Computed values

With PBEsol on r2SCAN+rVV10 geometries, we obtain for a metal-ferroelectric-metal stack of (001)-oriented Pca2_1 Hf0.5Zr0.5O2 and Si-terminated CoSi2(001) at zero bias (8 cation planes thick, ordered alloy, fluorite-type CoSi2 strained to fit the film, abrupt single-domain model, polarization counted from cubic fluorite, with 1/2 O added and 1/2 H added for each outermost cation at its top interface, polarized away from the top interface) (remark: not checked against measurements; the electrode is strained by up to 5.1%; an electrode reconstructed; includes any change in the interface's reconstruction) an energy change from the stoichiometric interface (relative to O2 and H2 at 0 K, uncorrected) of -4.40 eV per OH added. With r2SCAN+rVV10, we obtain for a zero-bias junction of FE Hf0.5Zr0.5O2(001) (Pca2_1) with O-terminated IrO2(100) on both sides (8 cation planes thick, ordered alloy, rutile IrO2 strained to fit the film, abrupt single-domain model, polarization counted from cubic fluorite, with 1/2 O added and 1/2 H added for each outermost cation at its top interface, polarized toward the top interface) (remark: not checked against measurements; the reference film became distorted at an interface; includes any change in the interface's reconstruction) an energy change from the stoichiometric interface (relative to O2 and H2 at 0 K, uncorrected) of -2.24 eV per OH added.